crystal & space group & case & theory & remark & result \\
\hline
zinc-blende GeSi & - & Cr$_\text{i}$, ordered phase of the alloy, lowest-energy point on the hopping path & DFT (r2SCAN) & a rival form or path lies close; not checked against measurements & one third of the trace of the isotropic elastic dipole tensor, Tr(P)/3, in the +1 charge state with the Fermi energy at the valence-band edge (positive if the defect expands the lattice) 5.7 eV \\
B2 nickel monoaluminide & Pm$\bar{3}$m & Rh$_\text{Ni}$ & DFT (r2SCAN) & not checked against measurements & elastic dipole P, with P$_{ij}$ = P δ$_{ij}$ (positive for expansion of the host) 4.1 eV \\
3C-SiC & F-43m & Se on C's site, in its lowest form at each charge & DD-r2SCAN & not checked against measurements & one third of the trace of the isotropic elastic dipole tensor, Tr(P)/3, in the +2 charge state with the Fermi energy at the valence-band edge (positive if the defect expands the lattice) 19.5 eV \\
fluorite-type CoSi2 & Fm-3m & Al on Co's site & DFT (r2SCAN) & not checked against measurements & elastic dipole P, with P$_{ij}$ = P δ$_{ij}$ (positive for expansion of the host) 13.0 eV \\
silicon & - & vanadium interstitial defect, lowest-energy structure taken separately for each charge & DD-r2SCAN & the spin is unsure & one third of the trace of the isotropic elastic dipole tensor, Tr(P)/3, in the +1 charge state with the Fermi energy at the valence-band edge (positive if the defect expands the lattice) 4.2 eV \\
alpha-calcium fluoride & - & O$_\text{F}$, lowest-energy structure taken separately for each charge & hybrid DFT (HSE06) & not checked against measurements & one third of the trace of the isotropic elastic dipole tensor, Tr(P)/3, in the -1 charge state with the Fermi energy at the valence-band edge (positive if the defect expands the lattice) 3.1 eV \\
cubic BAs & F-43m & interstitial F, in the lowest form on its migration path & DFT (r2SCAN) & a rival form or path lies close; not checked against measurements & one third of the trace of the isotropic elastic dipole tensor, Tr(P)/3, in the -1 charge state with the Fermi energy at the valence-band edge (positive if the defect expands the lattice) 9.3 eV \\
germanium & - & B$_\text{Ge}$, lowest-energy structure taken separately for each charge & hybrid DFT (HSE06) & - & one third of the trace of the isotropic elastic dipole tensor, Tr(P)/3, in the -1 charge state with the Fermi energy at the valence-band edge (positive if the defect expands the lattice) -10.3 eV \\
gold & - & Ta$_\text{Au}$ & DFT-PBEsol & this method missed its lab check & elastic dipole P, with P$_{ij}$ = P δ$_{ij}$ (positive for expansion of the host) 0.6 eV \\
zinc-blende InP & F-43m & interstitial Al, in the lowest form on its migration path & hybrid DFT (HSE06) & the same calculation in r2SCAN missed its lab check & one third of the trace of the isotropic elastic dipole tensor, Tr(P)/3, in the +3 charge state with the Fermi energy at the valence-band edge (positive if the defect expands the lattice) 10.4 eV \\
copper & - & O$_\text{i}$, ground-state configuration along the migration path & RPBE & the same calculation in PBEsol missed its lab check & elastic dipole P, with P$_{ij}$ = P δ$_{ij}$ (positive for expansion of the host) 9.6 eV \\
aluminum & - & H$_\text{i}$, ground-state configuration along the migration path & DFT (r2SCAN) & a rival form or path lies close; the same calculation in PBEsol missed its lab check & elastic dipole P, with P$_{ij}$ = P δ$_{ij}$ (positive for expansion of the host) 2.5 eV \\
c-boron nitride & - & Li$_\text{i}$, ground-state configuration along the migration path & DFT-PBEsol & not checked against measurements & one third of the trace of the isotropic elastic dipole tensor, Tr(P)/3, in the +1 charge state with the Fermi energy at the valence-band edge (positive if the defect expands the lattice) 14.0 eV \\
fluorite-type nickel disilicide & - & Mn$_\text{Ni}$ & DFT-PBEsol & not checked against measurements & elastic dipole P, with P$_{ij}$ = P δ$_{ij}$ (positive for expansion of the host) -4.8 eV \\
cubic zinc(II) sulfide & - & Cu$_\text{i}$, ground-state configuration along the migration path & DFT-PBEsol & not checked against measurements & one third of the trace of the isotropic elastic dipole tensor, Tr(P)/3, in the +1 charge state with the Fermi energy at the valence-band edge (positive if the defect expands the lattice) 5.6 eV \\
gallium(III) arsenide & - & Sn$_\text{Ga}$, lowest-energy structure taken separately for each charge & hybrid DFT (HSE06) & - & one third of the trace of the isotropic elastic dipole tensor, Tr(P)/3, in the +1 charge state with the Fermi energy at the valence-band edge (positive if the defect expands the lattice) 5.4 eV \\